Calculated properties

- H3O⁺-assisted cleavage of the In–O bond by HF in water for the In(OH)2(H2O)-OIn(OH)2(H2O) cluster model of In2O3, 3 further explicit waters, etchant at 1 mol/L, its parts already together, a path on which the metal first binds the new group: LC-ωPBE-D3(BJ)/SMD//B3LYP-D4 (remark: this method missed its lab check; a structure keeps a stray imaginary mode; the metal has fewer neighbors than in many solids, so may react far more easily than its film; the metal may hold too few waters; ωB97M-V's barriers on metals are below measured ones; forms with a further bridge, which can be much lower, were left out) Gibbs energy of activation at 25 °C taken as the largest increase from the reactants or any preceding minimum 43.6 kJ/mol, log10 of the Eyring rate constant per bond (s⁻¹) at 25 °C and 1 M preassociated etchant 5.2
- aqueous cleavage of the Si-O bond of Si(OH)3-OC2H5 (a cluster model of deposited SiO2) by water, 3 further explicit waters, in pure water, associative path: LC-ωPBE-D3(BJ)/SMD//B3LYP-D4 (remark: this method missed its lab check) Gibbs energy of activation at 25 °C taken as the largest increase from the reactants or any preceding minimum 93.7 kJ/mol, log₁₀(k_TST/s⁻¹) per bond (pure H₂O, 25 °C) -3.6
- SiF3-N(SiH3)2 + H3O⁺ acid hydrolysis reaction in water (Si–N cleavage, silicon nitride cluster model), no further explicit waters, etchant at 1 mol/L, associative path: DLPNO-CCSD(T)/CBS//B3LYP-D4 plus ωB97M-V/SMD solvation (remark: this method missed its lab check; with so few waters the barrier may be far off; ωB97M-V's Si-N barriers are far below those from measured etch rates) Gibbs energy of activation at 25 °C taken as the largest increase from the reactants or any preceding minimum 96.0 kJ/mol, common logarithm of the transition-state theory (TST) rate per bond per second in 1 molar etchant at 25 °C -4.0
- aqueous cleavage of the Sn-O bond of Sn(OH)3-OSn(OH)2CH3 (a cluster model of a tin-oxo resist) by acid hydrolysis with H3O⁺, 3 further explicit waters, etchant at 1 mol/L, hydrolysis: PBE0-D3(BJ)/SMD//B3LYP-D4 (remark: this method missed its lab check; the metal has fewer neighbors than in many solids, so may react far more easily than its film; the metal may hold too few waters; ωB97M-V's barriers on metals are below measured ones; forms with a further bridge, which can be much lower, were left out) Gibbs energy of activation at 25 °C taken as the largest increase from the reactants or any preceding minimum 21.8 kJ/mol, common logarithm of the transition-state theory (TST) rate per bond per second in 1 molar etchant at 25 °C 9.0